compound & symmetry & system & functional & remark & result \\
\hline
pyrite-type PtN$_2$(210) slab & - & - & r2SCAN+rVV10 & - & surface energy 3.16 J/m² \\
C4H6O5N6 & P21 & - & derived from HSE06, and from the study of self-trapping (r2SCAN+rVV10, with the carrier's self-interaction removed), with any spin-orbit correction & - & computed E$_g$ (incl. any SOC shift) − STH level depth 2.42 eV \\
strontium nickel boride SrNi$_3$B & Imma, #74 & - & r2SCAN+rVV10 & - & volume 14.5 A^3/atom \\
calcium neodymium telluride CaNdTe$_2$ & P4/nmm, #129 & - & r2SCAN+rVV10 & 4f levels left out & computed VBM–CBM gap 0.00 eV \\
magnesium iridium aluminum boride Mg$_2$Ir$_5$AlB$_2$ & P4/mbm, #127 & (110) slab, a different cut & r2SCAN & - & surface energy 2.28 J/m² \\
silver aluminum sulfide AgAl$_5$S$_8$ & F$\bar{4}$3m, #216 & - & G₀W₀@r2SCAN (with r2SCAN's spin-orbit coupling added) & - & computed E$_g$^dir (G0W0+SOC) 2.91 eV; computed ΔE$_g$ (direct minus fundamental, SOC-corrected G0W0) 0.05 eV \\
thorium copper silicide ThCu$_6$Si$_2$ & P4/mmm, #123 & - & r2SCAN & - & lowest formation energy of an A$_B$ + B$_A$ antisite defect pair 0.39 eV \\
niobium iron silicide Nb$_4$Fe$_4$Si$_7$ & I4/mmm, #139 & - & r2SCAN & - & elongation ratio of the Wulff shape 1; Wulff shape flatness 1.01; area fraction of the dominant facet family in the Wulff shape 33.8 %; mean surface energy of the equilibrium morphology 2.28 J/m²; formation energy at a particle size of 5 nm -0.295 eV atom⁻¹; degree of sphericity of the equilibrium crystal habit 0.96 \\